When the band of the Si-O stretch of O bonded to Hf and Si (mixed with the O-C stretch of CH3 bonded to O; one mode per cell) at the reacting site after the step O-H* + Hf(OMe)4 → O-Hf(OMe)3* + MeOH on α-cristobalite SiO2(101) with 4.9 single silanols per nm² (1.6 nm² cell) is calculated with DFT (PBEsol) (remark: such values missed their lab check in r2SCAN+rVV10; the product may have lower forms), the ω_harm is 1027 cm^-1.